DFT results

| Compound | Case | Theory | Remark | Result |
|---|---|---|---|---|
| clean Ru(0001) surface | reaction HfCl4 → HfCl3* + Cl* at a full inhibitor layer of acetic acid (bound by AcOH → C2H3O2* + ½ H2; 7.6 per nm²), less one molecule per cell,, A = 1.57 nm² per cell | r²SCAN+rVV10 | the inhibitors move aside, over an unknown barrier | reacting Hf-Cl distance at the transition state 3.22 Å; reacting Hf-Ru distance at the transition state 3.83 Å; reacting Cl-Ru distance at the transition state 2.43 Å |
| bare W(110) | reaction HfCl4 → HfCl3* + Cl* at a full inhibitor layer of pentanenitrile (bound by BuCN → C5H8N* + ½ H2; 2.7 per nm²), 1.48 nm² cell | r²SCAN+rVV10 | - | reacting Hf-Cl distance at the transition state 2.66 Å; reacting Cl-W distance at the transition state 3.11 Å |
| clean Cu(100) surface | reaction HfCl4 → HfCl3* + Cl* at a full inhibitor layer of aniline (bound by aniline → C6H6N* + ½ H2; 3.9 per nm²), A = 1.01 nm² per cell | r²SCAN+rVV10 | the inhibitors move aside, over an unknown barrier | reacting Hf-Cl distance at the transition state 3.46 Å; reacting Cl-Cu distance at the transition state 2.67 Å |